Calculated properties

Task: estimate the PBE0-D3(BJ) result for gaseous Ta(OEt)5.
Answer: shortest Ta-O distance (centre to ligand) 1.892 Å, longest Ta-O distance (centre to ligand) 1.912 Å, intrinsic atomic orbital charge on the central Ta 1.83 e and Bader charge on the central Ta 3.01 e